the aqueous equilibrium [Ti(OH)4(H2O)2] + H3PO4 ⇌ [TiO(HPO4)(H2O)4] + H2O (ligand, in any protonation state: phosphate) was studied in PBE0-D3(BJ)/SMD//B3LYP-D4 with no outer waters (remark: not checked against measurements, and ωB97M-V/SMD's mean absolute error on binding constants is 8.1 log units), where its log10 equilibrium constant (25 °C) equals 7.1.
the reaction of [VO(OH)<sub>3</sub>] with HF in water to give [VOF(OH)<sub>2</sub>] and H<sub>2</sub>O was studied in r2SCAN-D4/SMD//B3LYP-D4 with no outer waters (remark: not checked against measurements, and ωB97M-V/SMD's mean absolute error on binding constants is 8.1 log units), where its log10 equilibrium constant (25 °C) equals 5.1.